DFT results

Q: What does r2SCAN+rVV10 give for Ba2P7Cl in #11?
A: The mean electron mass is 0.62 electron masses.

Q: What does r2SCAN+rVV10 give for C2H8N5O3P in #14?
A: The mean electron mass is 5.40 electron masses.

Q: What does DFT-r2SCAN give for ordered Mg0.75Hg0.25S in #31?
A: The mean electron mass is 0.31 electron masses.

Q: What does r2SCAN+U give for Tl3WF6 in #12?
A: The mean electron mass is 0.60 electron masses.